First-principles data

Task: estimate the r²SCAN+D3(BJ) result for an Ir-on-Ti substitution in titanium trisulfide (P21/m) (1 in 8).
Answer: cell parameter a 4.916 Å, cell parameter along the b axis 3.452 Å, c lattice constant 8.940 Å, average distance from the dopant site to its 8 nearest neighbors 2.649 Å and ΔV/V (per-atom volumes) 2.633 %

Task: estimate the r²SCAN+D3(BJ) result for a (100)-oriented surface of ScTiN (Pnma) (5.3 Å film) (remark: doubtful: the cells may differ in a second way, such as a distortion that only some of them made, so their differences needn't come from the stated change).
Answer: near-Fermi-level density of states (DOS, window half-width ≈ 0.2 eV) 0.850 states/eV per atom

Q: What does r2SCAN meta-GGA give for TiPt2Cu (P4/mmm)?
A: The cell volume per atom is 14 Å^3/atom.

Q: What does DFT (PBEsol) give for In4PAsSb2 (Amm2)?
A: The E_f is -0.1 eV/atom.

Q: What does DFT (PBEsol) give for a Mg-on-Mn substitution in MnPdTe (R3m) (1 in 8)?
A: The cell parameter a is 4.399 Å, the c lattice constant is 10.83 Å, the average distance from the dopant site to its 4 nearest neighbors is 2.712 Å and the ΔV/V (per-atom volumes) is 0.655 %.

Task: estimate the HSE12s result for Li3BaNb4O12 (Im-3).
Answer: near-Fermi-level density of states (DOS, window half-width ≈ 0.4 eV) 0.130 states/eV per atom

Task: estimate the r2SCAN meta-GGA result for the neutral Co self-interstitial in NbCo2Te3 (P21/m) (24-atom cell).
Answer: near-Fermi-level density of states (DOS, window half-width ≈ 0.4 eV) 0.410 states/eV per atom, spin polarization near the Fermi level -46.82 %, total spin magnetic moment of the cell 11.72 Bohr magnetons and maximum local spin moment 1.924 Bohr magnetons

Task: estimate the PBEsol+DMFT result for Sb substituting for S in 1T-VS2 (P-3m1) (1 in 18).
Answer: largest lasting magnetic moment of any d shell in the paramagnetic regime 0.728 Bohr magnetons and maximum equal-time d-shell moment 1.932 Bohr magnetons

Task: estimate the TM result for Ga substituting for Al (site 1 of 3) in Sr2MgIn3Al4 (P-4m2) (1 in 16) (remark: doubtful: it includes the strain energy of another functional's geometry).
Answer: substitution energy -0.3 eV

Q: What does DFT (PBEsol) give for ZrCuGe2 (P4/nmm)?
A: The near-Fermi-level density of states (DOS, window half-width ≈ 0.4 eV) is 0.384 states/eV per atom.

Q: What does r²SCAN+D3(BJ) give for Li3LaAs2 (P-3m1)?
A: The calculated E_gap is 0.8 eV.

Q: What does PBEsol+DMFT give for a neutral As vacancy in H2MnAsO5 (C2/c) (36-atom cell) (remark: not the ground state)?
A: The largest lasting magnetic moment of any d shell in the paramagnetic regime is 3.359 Bohr magnetons and the maximum equal-time d-shell moment is 3.539 Bohr magnetons.

Q: What does HSE06 hybrid DFT give for the (10-10) surface of Y3CoAl3Sn2 (P-62m) (12.4 Å film)?
A: The vacuum work function is 3.5 eV.

Q: What does DFT-LDA give for a 2D slab of IrSF (remark: doubtful)?
A: The ionisation energy is 5.9 eV.

Q: What does HSE06 hybrid DFT give for a neutral P vacancy (site 4 of 5) in In6Al2P5Sb3 (Pm) (32-atom cell)?
A: The calculated ε(lowest unoccupied) − ε(highest occupied) is 0.000 eV.

Task: estimate the PET-OMat-S (machine-learned potential) result for Sc3Fe8Ga (R3m).
Answer: shear modulus (VRH average) 64.29 GPa, Young's modulus E in the Hill approximation 152.7 GPa, C11 170.1 GPa, C12 38.44 GPa, C13 33.31 GPa and C33 181.7 GPa

Q: What does HSE06 hybrid DFT give for a neutral O vacancy (site 1 of 7) in sodium hexatitanate (C2/m) (42-atom cell, from the pure elements) (remark: doubtful: it includes the strain energy of another functional's geometry)?
A: The defect formation energy is 5.6 eV.

Q: What does HSE06 hybrid DFT give for a Cd-on-Hg substitution (site 3 of 4) in Mg2Hg4Se3Te3 (P1) (1 in 12) (remark: doubtful: it includes the strain energy of another functional's geometry)?
A: The substitution energy is -0.8 eV.

Q: What does r2SCAN meta-GGA give for a Ni-on-Ir substitution in TiIrCuAl (F-43m) (1 in 8)?
A: The near-Fermi-level density of states (DOS, window half-width ≈ 0.4 eV) is 0.591 states/eV per atom.

Q: What does HSE06 hybrid DFT give for a Pb-on-Al substitution (next to 8 Al and 4 W) in W2RuAl5 (P4/mmm) (1 in 20)?
A: The near-Fermi-level density of states (DOS, window half-width ≈ 0.4 eV) is 0.425 states/eV per atom.

Q: What does optPBE-vdW give for a Sb-on-Ni substitution in Ni2In3 (P-3m1) (1 in 12) (remark: doubtful)?
A: The substitution energy is 2.2 eV.

Task: estimate the HSE06 hybrid DFT result for a (100)-oriented surface of Pb4Se3Te (Imm2) (15.5 Å film).
Answer: calculated E_gap 0.8 eV

Task: estimate the r²SCAN+D3(BJ) result for Ti substituting for Sb in tetradymite-type Sb2SeTe2 (R-3m) (1 in 14) (remark: doubtful: the moment doesn't fit the electron count, so bands are partly filled on this k-mesh).
Answer: total spin magnetic moment of the cell 0.750 Bohr magnetons and maximum local spin moment 0.689 Bohr magnetons

Q: What does DFT (PBEsol) give for a thin film exposing the (110) face of YScAuAg (about 10 Å thick, with Zn for the outermost Ag)?
A: The near-Fermi-level density of states (DOS, window half-width ≈ 0.2 eV) is 0.976 states/eV per atom.